Compound & Symmetry & System & Theory & Result \\
\hline
half-Heusler TiPtGe & F-43m & at 12 GPa & PET-OMAD-S (machine-learned potential) & shear modulus (Hill average) 64.06 GPa; Young's modulus (Hill average) 174.9 GPa; elastic constant C11 271.3 GPa; elastic constant C12 188.4 GPa; elastic constant C44 85.72 GPa; Poisson's ratio (Hill average) 0.365 \\
Al2PSb & P-4m2 & - & PET-OMAD-S (machine-learned potential) & shear modulus (Hill average) 33.40 GPa; Young's modulus (Hill average) 85.55 GPa; highest zone-centre vibration of the computed cell 385.1 cm⁻¹; energy of mixing from AlSb and AlP in the F-43m structure 58.87 meV/atom; Poisson's ratio (Hill average) 0.281; longitudinal speed of sound in a polycrystal 5.585 km/s \\
MoSTe & F-43m & - & PET-OMAD-S (machine-learned potential) & shear modulus (Hill average) 15.62 GPa; Young's modulus (Hill average) 43.27 GPa; elastic constant C11 77.28 GPa; elastic constant C12 55.33 GPa; elastic constant C44 19.80 GPa; Poisson's ratio (Hill average) 0.385 \\
AgCuIrRu & P3m1 & - & PET-MAD-S 1.6 (machine-learned potential) & shear modulus (Hill average) 86.88 GPa; Young's modulus (Hill average) 225.2 GPa; elastic constant C11 377.2 GPa; elastic constant C12 137.1 GPa; elastic constant C13 87.90 GPa; elastic constant C33 297.8 GPa \\